Co7PtPd6 in P4/mmm, at 16 gigapascals by PBE → density of states within about 0.4 eV of the Fermi energy 1.117 states/eV per atom, near-EF spin polarization -67.15 %, maximum local spin moment 1.819 μ_B